{"compound": "Sr4Ta2O9", "space_group": "P63/m", "method": "r²SCAN shifted to the HSE06 gap", "onset of direct absorption at 1 per μm [eV]": 6.12, "calculated onset above band gap [eV]": 0.22, "onset of direct absorption at 10 per μm [eV]": 6.53, "direct absorption at 589 nm [per μm]": 0.00, "efficiency of an ideal solar cell 0.5 μm thick by direct absorption [%]": 0.0}